{"formula": "NiGa₅", "sg": "I4/mcm", "case": "Pt on the Ni site (PtNi), site fraction 1/4", "xc": "DFT-r2SCAN", "remark": "doubtful", "D(E) averaged from about 0.4 eV below to about 0.4 eV above EF [states/eV per atom]": 0.214}
{"formula": "Ca₃InO", "sg": "Pm3̄m", "case": "Na on the Ca site (NaCa), with 16.7% sodium", "xc": "rev-vdW-DF2", "D(E) averaged from about 0.4 eV below to about 0.4 eV above EF [states/eV per atom]": 0.502}
{"formula": "Ca2In8Sn", "sg": "Cmmm", "case": "Sr substituting for Ca, 1 in 6", "xc": "DFT (LDA)", "D(E) averaged from about 0.4 eV below to about 0.4 eV above EF [states/eV per atom]": 0.504}
{"formula": "HfTa2TiO8", "sg": "Cm", "case": "N substituting for O (site 4 of 8), 1 in 24", "xc": "DFT-HSE06", "D(E) averaged from about 0.4 eV below to about 0.4 eV above EF [states/eV per atom]": 0.068}
{"formula": "Y₈Si₃Te₄Se", "sg": "R3̄m", "xc": "DFT-r2SCAN", "D(E) averaged from about 0.4 eV below to about 0.4 eV above EF [states/eV per atom]": 0.275}
{"formula": "Ta₄FeCo", "sg": "I422", "xc": "vdW-DF3-opt2", "D(E) averaged from about 0.4 eV below to about 0.4 eV above EF [states/eV per atom]": 1.038}
{"formula": "NiPdCu₄Zn₆", "sg": "I4/mmm", "xc": "MS-PBEl", "D(E) averaged from about 0.4 eV below to about 0.4 eV above EF [states/eV per atom]": 0.329}
{"formula": "WAl12", "sg": "Im-3", "case": "Si substituting for Al, 1 in 24", "xc": "DFT-HSE06", "D(E) averaged from about 0.4 eV below to about 0.4 eV above EF [states/eV per atom]": 0.250}
{"formula": "Mg2Fe3Sn", "sg": "R-3m", "case": "Cd substituting for Mg, 1 in 8", "xc": "v2-sregTM", "D(E) averaged from about 0.4 eV below to about 0.4 eV above EF [states/eV per atom]": 0.790, "spin polarization ratio near the Fermi energy [%]": -47.28, "net spin magnetization integrated over the cell [Bohr magnetons]": 24.78, "maximum atom-resolved spin moment [Bohr magnetons]": 2.219}
{"formula": "Sr₃Zn₈Ga₃", "sg": "P1̄", "case": "neutral Zn vacancy (VZn) (8-fold site), supercell size: 28 atoms", "xc": "DFT-r2SCAN", "D(E) averaged from about 0.4 eV below to about 0.4 eV above EF [states/eV per atom]": 0.406}
{"formula": "CaY₃Si₈", "sg": "P4̄m2", "xc": "optPBE-vdW", "D(E) averaged from about 0.4 eV below to about 0.4 eV above EF [states/eV per atom]": 0.357}
{"formula": "PdPtSn", "sg": "P2₁/m", "xc": "DFT-r2SCAN", "D(E) averaged from about 0.4 eV below to about 0.4 eV above EF [states/eV per atom]": 0.255}
{"formula": "SrCu₂O₃", "sg": "Pmmn", "xc": "r2SCAN+D4", "D(E) averaged from about 0.4 eV below to about 0.4 eV above EF [states/eV per atom]": 0.297}
{"formula": "Sc₂Pt₄SiGe", "sg": "Amm2", "xc": "rVV10", "D(E) averaged from about 0.4 eV below to about 0.4 eV above EF [states/eV per atom]": 0.315}
{"formula": "B2 WMo", "case": "Nb on the W site (NbW), with 12.5% niobium", "xc": "DFT-PBEsol", "D(E) averaged from about 0.4 eV below to about 0.4 eV above EF [states/eV per atom]": 0.527}
{"formula": "TiRh₂Fe", "sg": "C2/m", "xc": "DFT-r2SCAN", "remark": "doubtful: it relaxed to a cell whose proportions differ from the given one's by over 8%", "D(E) averaged from about 0.4 eV below to about 0.4 eV above EF [states/eV per atom]": 0.695, "spin polarization ratio near the Fermi energy [%]": -72.79, "G_VRH [GPa]": 75.49, "Hill Young's modulus EH [GPa]": 202.4, "stiffness matrix element C11 [GPa]": 285.0, "stiffness matrix element C12 [GPa]": 165.4}